Calculated properties

formula	space group	system	theory	remark	result
Hf(NH₃)F on Hf/N-terminated HfN(100)	-	-	r2SCAN+rVV10//rev-vdW-DF2	the same calculation in rev-vdW-DF2 missed its lab check; the program warned about an electronic state	formation energy relative to Hf(s), HF(g), NH₃(g) and H₂(g) -2.16 eV
clean bixbyite In₂O₃(111)	-	reaction In(SCH3)3* + 3 H* (on O) → In vacancy holding 3 H + In(SCH3)3(g) at a top In atom (originally bonded to 5 O), 1.78 nm^2 surface supercell	RPBE//r2SCAN+rVV10	not checked against measurements; a state may be metastable	desorption energy (E_des) of the etch product 1.00 eV
one Re atom on free-standing monolayer 1H-MoS2 with one S vacancy in the upper face	-	-	rev-vdW-DF2 on r2SCAN+rVV10 geometries	the same calculation in r2SCAN+rVV10 missed its lab check; a lower state that displaces an atom of the sheet isn't counted	ΔE_min (ref. adatom on pristine sheet) -2.73 eV
La₃In₄Ge	#140	at the r2SCAN equilibrium geometry	PBEsol + Boltzmann transport with a constant mean free path	the same calculation in r2SCAN missed its lab check; the mean Hall coefficient's sign depends on the scattering that is assumed	ordinary RH (B ∥ a, B → 0, 295 K) -2.06 ×10⁻¹⁰ m³/C; low-field ordinary Hall coefficient RH at 295 K for B ∥ c 7.24 ×10⁻¹⁰ m³/C; ordinary RH at 295 K (low-field limit, directional average, negative if electron-like) 1.04 ×10⁻¹⁰ m³/C
B + Mg system (two neutral atoms in free space)	-	lowest-energy electronic state found	scalar-relativistic r2SCAN	-	energy difference ΔE between the second-lowest and lowest electronic configurations found at a separation of 0.25 Å 0.19 eV; energy difference ΔE between the second-lowest and lowest electronic configurations found at a separation of 0.7 Å 0.90 eV; energy difference ΔE between the second-lowest and lowest electronic configurations found at a separation of 0.8 Å 0.54 eV; energy difference ΔE between the second-lowest and lowest electronic configurations found at a separation of 0.9 Å 0.40 eV; energy difference ΔE between the second-lowest and lowest electronic configurations found at a separation of 1 Å 0.44 eV; energy difference ΔE between the second-lowest and lowest electronic configurations found at a separation of 1.1 Å 0.61 eV
gas-phase dissociation AsH2(vinyl)⁺ → AsH(vinyl) + H⁺	-	-	ωB97M-V//ωB97X-D3(BJ)	not checked against measurements	ΔE of dissociation at 0 K 7.59 eV
(2×1)-reconstructed Ge(100) surface with each dimer capped by one OH and one H and all OH on the same side of the row	-	band of the symmetric C-H stretch of CH3 bonded to N (6 modes per cell) at the reacting site after the step O-H* + Hf(NMe2)4 → O-Hf(NMe2)3* + HNMe2, supercell cross-section 1.3 nm²	r2SCAN+rVV10	the product may have lower forms	ω_harm (intensity-weighted mean) 2931 cm-1; anharmonic wavenumber ν̃_anh (Morse approximation) 2796 cm-1; harmonic wavenumber with deuterium substituted for hydrogen 2103 cm-1
hydrolysis of the Si–N bond in the silicon nitride cluster model Si(NH₂)(OH)₂-N(SiH₃)₂ by water in aqueous solution	-	3 additional explicit water molecules, pure water, associative mechanism	ωB97M-V/SMD//B3LYP-D4	this method missed its lab check; ωB97M-V's Si-N barriers are far below those from measured etch rates	ΔE‡_elec(gas) contribution to ΔG‡ (25 °C) 46.7 kJ/mol; continuum solvation contribution to the Gibbs energy of activation at 25 °C -29.1 kJ/mol; ZPE correction to the activation free energy at 25 °C 0.3 kJ/mol; thermal enthalpy contribution to ΔG‡ at 25 °C -2.3 kJ/mol; −TΔ‡S (25 °C) 49.2 kJ/mol
(100) slab in vacuum with 12 cation layers cleaved from bulk rock-salt MgO (space group Fm-3m)	-	uncovered surfaces	LDA on r2SCAN+rVV10 geometries	not checked against measurements	E_surf (mean of both faces) 1.19 J/m²; energy relative to the bulk rock salt (Fm-3m) phase 108.9 meV per cation; absolute electrostatic potential energy difference between the vacuum regions on either side of the slab 0.00 eV
alpha-alumina	-	copper interstitial, ground-state configuration in each charge state	r²SCAN	the supercell may bias an open shell's anisotropy; not checked against measurements	linear strain dependence of the formation energy under in-plane biaxial tension on (001), defect charge +2, Fermi level pinned at the valence band edge 5 meV/%; strain derivative of the defect formation energy for uniaxial stress along [100] (tensile strain positive), charge state +2, EF at the VBM, minimum over defect orientations -12 meV/%; strain coefficient of the formation energy (tension positive) for uniaxial loading along [100] with free lateral relaxation, most positive over orientations, charge +2, Fermi level at EV 28 meV/%
a-Ga₂O₃	-	O atom (bonded to 3 Ga; 3.47 Å from the defect) at an O vacancy (charge +2; the missing O was bonded to 3 Ga; nearest metals Ga at 2.2 Å, Ga at 2.4 Å, Ga at 2.7 Å, Ga at 3.4 Å and Ga at 3.5 Å)	r²SCAN	not checked against measurements; a learned potential made the glass; without the cell's charged background, about 0.2 eV higher per unit of positive charge; with the core hole its sign may differ	O 1s binding energy shift in the initial-state approximation, relative to the O mean in the pristine film 0.45 eV; initial-state oxygen 1s core-electron binding energy minus that of the same atom without the defect 0.24 eV
amorphous mixed oxide of indium, gallium and zinc in the atomic proportions 1:1:2	-	Ga atom (bonded to 4 O at 1.83 to 1.85 Å), melt-quench model no. 3, without defects	LAK on r2SCAN geometries	such values missed their lab check; a learned potential made the glass	C_Q (e²qQ/h) of ⁷¹Ga 6.2 MHz
gas-phase reaction Al(CH3)3 + HOSiH2OSiH2OH → Al(OSiH2OSiH2OH)(CH3)2 + CH4	-	second reactant: a molecular model of a pair of neighbouring silanols; surface modeled: silica	ωB97M-V//ωB97X-D3(BJ)	not checked against measurements; a proton relay through the neighboring OH wasn't searched, and can be far lower	activation enthalpy ΔH‡ at 298 K for the singlet pathway from isolated reactants -30.2 kJ/mol
SiClCH₂CHCH₂ adsorbed on the Si-terminated CoSi₂(111) surface	-	-	rev-vdW-DF2	-	d_Si–Cl of the adsorbed species 2.10 Å
InAs	F-43m	Ga on In's site at the intrinsic stacking fault on (111), charge 0	r2SCAN (VASP)	not checked against measurements	segregation energy at the site closest to the fault plane (negative = bound) 0.020 eV; E_seg at the most stable site near the fault, negative for binding 0.002 eV
reaction Ti(CH₃NCH₂)* → Ti* + CH₃NCH₂* on Si/Ti-terminated Ti₅Si₃(0001)	-	-	harmonic transition-state theory on rev-vdW-DF2	this method missed its lab check on barriers	log10 k_fwd (s⁻¹) at 200 °C 6.2; log10 k_fwd (s⁻¹) at 300 °C 7.4; log10 k_fwd (s⁻¹) at 400 °C 8.2